Crystal & Symmetry & Case & Functional & Remark & Result \\
\hline
a shorted capacitor of polar (Pca21) ZrO2 (111) between Pt(111) electrodes & - & 6 cation planes thick, fcc Pt strained to fit the film, abrupt single-domain model, polarization counted from cubic fluorite & TASK on r2SCAN+rVV10 geometries & not checked against measurements & out-of-plane electric field in the film (negative when opposite to the polarization) -0.7 MV/cm \\
ZnGaInO4 & #10 & As_i migration, with its cations ordered, path: the lowest for long-range travel along one line, charge +3 & HSE06 & not checked against measurements & migration barrier Em 1.49 eV \\
the reaction CH2C(CH)NH2* → CH2C(C)NH2* + H* on Mo/N-terminated β-Mo2N(001) & - & - & RPBE//rev-vdW-DF2 & the program warned about an electronic state & energy barrier for the surface reaction from the adsorbed initial state 0.34 eV \\
wurtzite AlN & P63mc & C on N's site next to a vacancy of N, charge +1, spin 1/2, about Cs symmetry, nucleus: Al with 3 N at 1.90 to 1.92 Å and 1 C at 1.99 Å, 5.98 Å from the atom with the most spin & r2SCAN on HSE06 geometries & the isotropic part lacks core polarization & isotropic ²⁷Al HFCC 33.1 MHz; b(²⁷Al) = (A∥ − A_iso)/2 4.18 MHz \\
the reaction CH3N(CH3)CH2CHN(CH3)CH3* → CH3N(CH3)CH2CHN(CH2)CH3* + H* on NiSi2(111) & - & - & non-spin-polarized r2SCAN+rVV10//rev-vdW-DF2 in VASP & the same calculation in rev-vdW-DF2 missed its lab check; these minima needn't be the lowest & forward barrier height from the neighboring reactant-side minimum to the saddle point 1.080 eV; reverse activation barrier from the local minimum immediately after the transition state 0.164 eV \\
bare Cu(111) & - & reaction [C4H10N]* + Hf(NMe2)4 → NMe2* + [C4H10N]Hf(NMe2)3 (Hf(NMe2)4 = tetrakis(dimethylamido)hafnium) at a full inhibitor layer of butylamine (bound by BuNH2 → C4H10N* + ½ H2; 6.1 per nm²), 1.48 nm² cell & r2SCAN+rVV10 & not checked against measurements; a surface atom is drawn up, over an unknown barrier; an inhibitor lifts off the surface, over an unknown barrier; includes a rearrangement of the surface; the top may be a constrained point on the way into the layer & saddle-point energy relative to the isolated reactants 2.88 eV \\
solid phase of BiBr3 & - & molecular crystal, space group P21/c, 4 formula units per primitive cell & PBE0-D4//rev-vdW-DF2 & the same calculation in rev-vdW-DF2 missed its lab check on differences between like compounds; the crystal's bond lengths may be wrong, to judge by measurements; the molecule's bonding changes as it leaves the crystal & electronic sublimation energy (no vibrational corrections) 135.4 kJ mol⁻¹; subl. enthalpy (298 K) 130.6 kJ mol⁻¹; D4 term of the sublimation energy excluding zero-point and thermal effects 99.0 kJ mol⁻¹ \\
second transition state in the aqueous cleavage of the Zn-O bond of Zn(OH)(H2O)2-OZn(OH)(H2O)2 (a cluster model of an oxide of In, Ga, Zn or Sn, such as IGZO or ITO) by oxalic acid & - & 3 further explicit waters, etchant at 1 mol/L, a path on which the metal first binds the new group; at this point: Zn-O forms & B3LYP-D4/C-PCM & - & r(Zn–O_leaving) 1.992 angstrom; unsigned wavenumber of the imaginary mode 48 1/cm; interatomic distance r(Zn-O) for the developing bond 3.169 angstrom; bond angle between the attacking and departing groups 77 degrees \\
polar o-HfO2 with 12.5% of the cations replaced by Gd and 3.12% of the O sites left vacant as compensation & - & (111) film at -2% biaxial strain, one quasi-random Hf28Gd4O62 cell & r2SCAN+rVV10 & - & effective coordination number of Gd 6.9; mean bond length around Gd 2.309 angstrom; effective coordination number of Hf 6.6; mean bond length around Hf 2.116 angstrom; effective coordination number of O 3.4; mean bond length around O 2.130 angstrom \\
pristine (101) facet of anatase TiO2 & - & reaction Ti(Me2amd)* + H(Me2amd)(g) → Ti(Me2amd)2* + H* (on O) (Me2amd = N,N'-dimethylacetamidinate) at a top Ti atom (originally bonded to 5 O), 1.55 nm² cell & RPBE//r2SCAN+rVV10 & not checked against measurements; a state may be metastable & reaction energy of ligand uptake 0.90 eV \\
reaction AlH(CH3)2* → Al(CH3)2* + H* on Al-terminated θ-CuAl2(001) precovered with 6.8 CH3 per nm² & - & 1.46 nm² cell & harmonic transition-state theory on RPBE//rev-vdW-DF2 & the surface itself rearranges; the layer rearranges into a higher form than its reference, and a lower one may exist; the barrier may be too high, as the path starts above the reactants' lowest state; the reactant is unbound in this method, so this means little & lg(k_fwd/s⁻¹) at 200 °C 5.6; lg(k_fwd/s⁻¹) at 300 °C 6.9; lg(k_fwd/s⁻¹) at 400 °C 7.8 \\
Cu6Ca2P5 & #139 & r2SCAN structure & r2SCAN + Boltzmann transport with a constant mean free path & not checked against measurements & transverse orbital magnetoresistance ratio averaged over three axes for field times mean free path of 100 T nm 3.8 %; transverse orbital magnetoresistance ratio averaged over three axes for field times mean free path of 1000 T nm 81 %; orbital LMR at B × MFP = 100 T nm (mean of three axes) 0.95 %; orbital LMR at B × MFP = 1000 T nm (mean of three axes) 18 % \\
Mo((CH3)3CN)2 adsorbed on Mo(111) & - & - & RPBE//rev-vdW-DF2 & the same calculation in rev-vdW-DF2 missed its lab check & formation energy w.r.t. Mo(s) + CH4(g) + NH3(g) + H2(g) 5.86 eV \\
amorphous Ta2O5 with 4.7 OH per nm² & - & reaction O-H* + Mo(PhEt)2 → O-Mo(PhEt)(PhEt·H)* (Mo(PhEt)2 = bis(ethylbenzene)molybdenum), 1.27 nm² cell, gas at 10 Pa & transition-state theory on rev-vdW-DF2//r2SCAN+rVV10 & this method missed its lab check on sticking probabilities; a lower path may exist; crowded by its periodic images; one patch of a glass that a learned potential made; the path runs on past a lower product; the slab has a lower form & log10 kr (reverse reaction, kr in s⁻¹) at 250 °C 7.1 \\
first transition structure for scission of the Si-O bond of Si(OH)3-OSi(OH)3, a molecular model of SiO2, by the F⁻ ion in water & - & 3 further explicit waters, etchant at 1 mol/L, associative path; at this point: Si-F forms & ωB97M-V/SMD//B3LYP-D4 & - & WBI(Si–O_leaving) 0.69; IAO charge on the central Si atom 1.91 e; leaving-oxygen IAO charge -1.03 e; Wiberg bond order of the Si–F bond being formed 0.25 \\
amorphous SiBCN with 8 at.% H (Si28B24N54C8H10 model) & - & reaction Si-N + H2O → Si-OH + H-N of one molecule with one Si-N bond, mean over 3 typical bonds & rev-vdW-DF2 on r2SCAN+rVV10 geometries & barely checked against measurements; the glass is a bond-switching model; this glass's gap and easiest reactions may be those of defects; probably about 0.2 eV too low, to judge by coupled cluster on molecules; many such bonds gave no path; at some sites the attacked bond doesn't fully break; at some sites it includes the molecule's move from another atom, where it may react more easily & activation energy relative to the molecule's lowest-energy state next to the bond 1.46 eV \\